1. MoGeBi (Cccm): r2SCAN+rVV10 magnetic moment 0.00 Bohr magnetons per atom
2. AgMn₅Ge₄ (P4/nmm): r2SCAN meta-GGA ΔHf -0.02 eV atom⁻¹
3. PdFe₂S₄ (P1̄): r2SCAN+rVV10 computed band gap Eg 0.55 eV
4. Zr₃O₅Se (R3̄m): r2SCAN+rVV10 D_calc 6.04 g/cc, decomposition energy ΔEd (compound minus competing phases) 49 meV per atom, E_coh 7.26 eV atom⁻¹
5. HfInAg₃O₅ (Cc): r2SCAN meta-GGA ΔHf -1.65 eV atom⁻¹
6. GaCr₂Hf₃N (Fd3̄m): r2SCAN meta-GGA site magnetic moment (max.) 3.00 Bohr magnetons, spontaneous magnetization 0.00 T, abs((N_↑ − N_↓)/(N_↑ + N_↓)) at EF 0.00 %, energy by which FM order is favored over the best competing order -148 meV per magnetic atom
7. Sr6C (C2/m): r2SCAN meta-GGA D_calc 2.62 g/cc, E_coh 2.67 eV atom⁻¹, DOS(EF) 0.49 per eV per atom
8. ZnBe2Te3 (I-4m2): r2SCAN+rVV10 ΔHf -0.47 eV atom⁻¹
9. Mo₂As₃ (C2/m), ISPIN = 1: r2SCAN+rVV10 computed band gap Eg 0.00 eV
10. IrSc₂O₅ (Cc): r2SCAN meta-GGA (remark: the magnetic order is undecided) magnetic moment 0.05 Bohr magnetons per atom
11. GaCoBaN₂ (I4/mmm): r2SCAN meta-GGA D_calc 5.65 g/cc, decomposition energy ΔEd (compound minus competing phases) 62 meV per atom, E_coh 4.37 eV atom⁻¹, DOS(EF) 0.31 per eV per atom
12. GaBa₂O₃ (P3̄1m): r2SCAN meta-GGA D_calc 5.87 g/cc, decomposition energy ΔEd (compound minus competing phases) 150 meV per atom, E_coh 4.97 eV atom⁻¹
13. Mo₅Ni₃Cl₂₄ (P3̄1m): r2SCAN+U+rVV10 bulk modulus K 16 GPa
14. Fe₃MnB₄ (Pm): r2SCAN meta-GGA magnetic moment 1.08 Bohr magnetons per atom
15. HfAuTlO₅ (P42₁2): r2SCAN meta-GGA ΔHf -1.62 eV atom⁻¹
16. MoCeO₃ (Pnma): a test of r2SCAN+U's magnetic order (no splitting calculated) (remark: not an altermagnet, but too close in energy to one to be ranked) average altermagnetic spin splitting (HSE06) 0.000 eV